First-principles data

a shorted capacitor of polar (Pca21) Hf0.5Zr0.5O2 (111) between Ru(0001) electrodes, 6 cation planes thick, ordered alloy, hcp Ru strained to fit the film, abrupt single-domain model, polarization counted from cubic fluorite, with Al in place of all the outermost cations and 1/2 O removed for each outermost cation at its top interface, polarized toward the top interface, at the interface that the polarization points away from by r2SCAN+rVV10 (remark: not checked against measurements) → areal density of contacts between hafnium in the film and ruthenium in the electrode 15.5 per nm², min. contact length (film Hf to electrode Ru) 2.99 angstrom, average Hf(film)–Ru(electrode) bond length 3.42 angstrom
short-circuited RuO2(100)/HfO2(001)/RuO2(100) capacitor with a polar Pca2_1 film and O-terminated electrodes, 8 cation planes thick, rutile RuO2 strained to fit the film, abrupt single-domain model, polarization counted from cubic fluorite, at the interface that the polarization points away from by r2SCAN+rVV10 (remark: not checked against measurements; an electrode reconstructed; the film reconstructed here) → areal density of contacts between hafnium in the film and ruthenium in the electrode 14.0 per nm², min. contact length (film Hf to electrode Ru) 2.93 angstrom, average Hf(film)–Ru(electrode) bond length 3.29 angstrom